Calculated properties

Calculations on germanium on the boron sublattice at the As-core 90° Shockley partial dislocation in cubic BAs [F-43m] (Burgers vector 1/6⟨112⟩, line along ⟨110⟩, glide plane (111), core structure: glide set, with the double-period reconstruction, one defect per 13.5 Å of line) with DFT-r2SCAN yield a distance from Ge to its nearest atom (in the bulk, charge +1) of 2.32 Å and a Löwdin charge of Ge (in the bulk, charge +1) of 0.14 e. With r²SCAN molecular dynamics, we obtain for one impact of a neutral 5 eV F atom on MoS2 monolayer (θ = 0°, impact point 0.1 Å from the topmost Mo, trajectory 1.77 Å and 1.80 Å from two uppermost S atoms, T = 0 K, depth measured downward from the host's top atom, negative above it) (remark: one trajectory, not a mean) a gain in potential energy (at 1.2 fs) of -0.47 eV, a gain in potential energy (at 9.6 fs) of -0.57 eV, a gain in potential energy (at 18.1 fs) of -0.34 eV, a gain in potential energy (at 27.3 fs) of 1.53 eV, a gain in potential energy (at 48.3 fs) of 2.53 eV and a gain in potential energy (at 81 fs) of 2.76 eV. Calculations on a Br atom (in Br3Si; bonded to Si; one of 2 alike) of reacted SiBr4 (split into Br3Si (on O and Zr) and Br (on Zr)) on clean monoclinic ZrO2(-111) surface (0.75 nm⁻² coverage) with HSE06 ΔSCF on r²SCAN+rVV10 geometries (remark: its lab check passed, but had no case like this; other products may be lower) yield a core-level Br 3d5/2 binding energy (from the vacuum level of the adsorbate-free surface, calibrated to one measured line) of 75.79 eV. Calculations on the reaction Si-C + HBr → Si-Br + H-C of one molecule with one Si-C bond in hydrogenated a-SiC containing 42 atom % H (Si40C44H60 supercell) (at the bond with the most stable TS found) with PBE0-D3(BJ) on r²SCAN+rVV10 geometries (remark: barely checked against measurements; the glass is a bond-switching model; probably about 0.2 eV too low, to judge by coupled cluster on molecules; counts from a state in which the molecule or bond has already parted; the molecule is no longer intact at the start) yield an activation barrier (from the molecule's lowest state beside the bond) of 0.55 eV.